{"compound": "silicon dangling bond with three oxygen neighbors close to the interface of nitrided SiO2 with Si(110)", "system": "6.1 Å into the amorphous SiO2 from interface 1, total charge 0, reaction: Si• + H2 → Si-H + H", "method": "RPBE + transition-state theory with a kT/h prefactor", "remark": "one path at one site in one model; the same calculation in HSE06 missed its lab check", "log10(kf/s⁻¹) with zero-point energy correction at 125 °C": 7.4, "log10(kf/s⁻¹) with zero-point energy correction at 400 °C": 9.9}
{"compound": "ordinary Si–O bond in the vicinity of the interface of amorphous SiO2 on amorphous InGaZnO4", "system": "0.4 Å into the amorphous InGaZnO4 from interface 1, total charge 0, reaction: Si-O + H2 → Si-H + H-O", "method": "HSE06 + transition-state theory with a kT/h prefactor", "remark": "one path at one site in one model; not checked against measurements", "log10(kf/s⁻¹) with zero-point energy correction at 125 °C": -8.5, "log10(kf/s⁻¹) with zero-point energy correction at 400 °C": 0.4, "log10 of the ZPE-corrected reverse rate constant in s⁻¹ at 125 °C": -8.6, "log10 of the ZPE-corrected reverse rate constant in s⁻¹ at 400 °C": 0.4}
{"compound": "near-interface Si dangling bond with three C neighbours at nitrided SiO2 on the (0001) and (000-1) faces of 4H-SiC", "system": "0.7 Å into the 4H-SiC from interface 1, the Si face, (0001), of 4H-SiC against nitrided SiO2, total charge 0, reaction: Si• + HF → Si-F + H", "method": "HSE06 + transition-state theory with a kT/h prefactor", "remark": "one path at one site in one model; the reactants have a lower arrangement; not checked against measurements", "log10(kf/s⁻¹) with zero-point energy correction at 125 °C": 2.4, "log10(kf/s⁻¹) with zero-point energy correction at 400 °C": 6.9}
{"compound": "O vacancy near the SiO2/Si0.75Ge0.25(001) interface, with Si0.75Ge0.25 strained to Si", "system": "5.7 Å into the amorphous SiO2 from interface 1, total charge 0, reaction: Si-Si + H2O → Si-OH + H-Si", "method": "HISS + transition-state theory with a kT/h prefactor", "remark": "one path at one site in one model; not checked against measurements", "log10(kf/s⁻¹) with zero-point energy correction at 125 °C": -1.4, "log10(kf/s⁻¹) with zero-point energy correction at 400 °C": 4.7, "log10 of the ZPE-corrected reverse rate constant in s⁻¹ at 125 °C": -30.1, "log10 of the ZPE-corrected reverse rate constant in s⁻¹ at 400 °C": -12.3}
{"compound": "trivalent Si center back-bonded to two Si atoms and one O atom near the Si(001)/HfSiO4 interface", "system": "0.6 Å into the Si from interface 2, the lower (001) face of Si against HfSiO4, total charge +1, reaction: Si-H + H on an anion → bare Si + H2", "method": "HSE06 + transition-state theory with a kT/h prefactor", "remark": "one path at one site in one model; the reactants have a lower arrangement; this method missed its lab check", "log10(kf/s⁻¹) with zero-point energy correction at 125 °C": 4.8, "log10(kf/s⁻¹) with zero-point energy correction at 400 °C": 8.3}